formula & symmetry & system & functional & remark & result \\
\hline
LaPrMgPb & F-43m & neutral Pr vacancy (V(Pr)), Pr-rich limit & r2SCAN & - & defect formation enthalpy ΔHf 1.17 eV \\
PdAuF5 & P-1 & (010) surface, ending in half a plane of Au over F, from the bulk band edges & HSE06 & - & IP 7.84 eV \\
AgBiP2S6 & P-1 & - & r2SCAN+rVV10 & - & E_hull 0.0 meV atom⁻¹; cohesive energy per atom 3.48 eV/atom; ρ 4.33 g/cm³; DFT+SOC formation energy -0.320 eV/atom \\
BaWTeO5F2 & P21/c & La on Ba's site & r2SCAN with HSE06 band edges & further charges may be stable & unpaired electron number in the q = +1 state 0.00; unpaired electron number in the q = 0 state 1 \\